DFT results

PET-OMat-S (machine-learned potential) predicts that Fe3Co10Mn (P3m1) has an elastic constant C44 of 71.00 GPa.

SevenNet-l3i5 (machine-learned potential) predicts that TiCoAl2 (P3m1) (remark: doubtful: it relaxed to a cell whose proportions differ from the given one's by over 8%) has an elastic constant C44 of 48.49 GPa, a Poisson's ratio (Hill average) of 0.376, a longitudinal speed of sound in a polycrystal of 6.118 km/s, a transverse speed of sound in a polycrystal of 2.728 km/s and an elastic Debye temperature of 372.2 K.